First-principles data

With r2SCAN+rVV10, we obtain for HBr/Cu2O(111) (4.8 molecules nm⁻² adsorbed on the clean surface) (1.24 nm^2 surface supercell) (remark: a rebuilt layer, which a real surface needn't reach) a mean net Bader charge before modification, lifted surface O atoms bonded to 2 added H atoms of -1.08 e and a final mean Bader charge on lifted surface O with 2 bonds to added H of -1.19 e. With HISS, we obtain for an O vacancy near the interface of ZrO2/SiO2 on Si(001) (0.1 Å into amorphous ZrO2 from interface 3 (the second SiO2/ZrO2 interface), site bonded to 1 Si + 2 Zr) (remark: one site in one model; shallow levels aren't counted; a lower structure may be missing) a q(EF = E_VBM), Si of 2 e and a most stable charge state for a Fermi level at the Si conduction-band edge of 0.00 e.